Simulation summary

compound, space group, functional, bandgap calculated with spin–orbit coupling (SOC) [eV], experimental value
monoclinic Ba2PtGe, "P21/m, no. 11", hybrid DFT (HSE06), 0.00, -
tetragonal Hf2MoGa, "P4/mmm, no. 123", DFT (r2SCAN), 0.00, -
monoclinic Cu3Au2Al2, "C2/m, no. 12", DFT (r2SCAN), 0.00, -
BiPt3O8, P63mc, hybrid DFT (HSE06), 0.00, -
rhombohedral PdTe, "R-3m, no. 166", hybrid DFT (HSE06), 0.00, "PdTe (NiAs type, P63/mmc): band gap = 0 eV (a metal, no gap)"
tetragonal BaIrSnGe2, "I4mm, no. 107", DFT (r2SCAN), 0.00, -
cubic PtCd4, "Im-3m, no. 229", DFT (r2SCAN), 0.00, -
SrZn2Bi2, P-3m1, hybrid DFT (HSE06), 0.00, -
trigonal As2Po, "P-3m1, no. 164", hybrid DFT (HSE06), 0.00, -
monoclinic Ba4Ir2Ga3, "C2/m, no. 12", DFT (r2SCAN), 0.00, -
monoclinic BaLaI4, "C2/c, no. 15", hybrid DFT (HSE06), 0.00, -
rhombohedral BaSn2As2, "R-3m, no. 166", hybrid DFT (HSE06), 0.00, -
Ta2Mn3Sn, P63/mmc, DFT (r2SCAN), 0.00, -
hexagonal Pd6Sn2Si, "P-62m, no. 189", DFT (r2SCAN), 0.00, -
La4BiSb3, I4/mmm, r²SCAN+rVV10, 0.00, -
tetragonal Sr2AgAu3Ge4, "P-4m2, no. 115", DFT (r2SCAN), 0.00, -
orthorhombic Ba2Ir5B4, "Fmmm, no. 69", DFT (r2SCAN), 0.00, -
monoclinic BaW16O42(P2O7)2, "C2/m, no. 12", r²SCAN+U, 0.00, -
CaHf4N5, R-3m, DFT (r2SCAN), 0.00, -
rhombohedral Sc8AsP3Te4, "R-3m, no. 166", DFT (r2SCAN), 0.00, -
Pd6Ge2Sb, P-62m, DFT (r2SCAN), 0.00, -
cubic VFe4Sn, "F-43m, no. 216", DFT (r2SCAN), 0.00, -
Ti5Ir6Ga, Immm, DFT (r2SCAN), 0.00, -
trigonal MnCuSb2, "P-3m1, no. 164", DFT (r2SCAN), 0.00, -
TaRuTe4, Pmn21, hybrid DFT (HSE06), 0.00, -
monoclinic Pt2CuAu8, "C2/m, no. 12", DFT (r2SCAN), 0.00, -
monoclinic PdCu3Au, "C2/c, no. 15", DFT (r2SCAN), 0.00, -
monoclinic Ba2BiTe4, "C2/m, no. 12", r²SCAN+rVV10, 0.00, -
MgHfCo4, F-43m, DFT (r2SCAN), 0.00, -
monoclinic Ba6PtAg3, "P21/c, no. 14", DFT (r2SCAN), 0.00, -
monoclinic La4Bi2N2Se, "C2/m, no. 12", hybrid DFT (HSE06), 0.00, -
trigonal Ba3Zn2In2Ge4, "P-3m1, no. 164", hybrid DFT (HSE06), 0.00, -